Calculated properties

We ran transition-state theory on r2SCAN+rVV10 on the reaction O-H* + Mo(MeCp)(CO)2(NO) → O-Mo(CO)2(NO)* + MeCpH (Mo(MeCp)(CO)2(NO) = dicarbonyl(methylcyclopentadienyl)(nitrosyl)molybdenum) at a full inhibitor layer of acetic acid (bound by AcOH + OH* → C2H3O2* + H2O; 3.4 per nm²) on a-SiO2 slab with 4.1 surface OH per nm² (10 Pa gas pressure, 1.45 nm² cell) (remark: not checked against measurements; one patch of a glass that a learned potential made; the slab has a lower form; with estimated vibrations) and found that its log10 of the forward prefactor in s⁻¹ at 250 °C, with the adsorbed state as the initial state is 12.8 and its common logarithm of the forward reaction rate coefficient (per second, from the adsorbed state) at 250 °C is -10.2.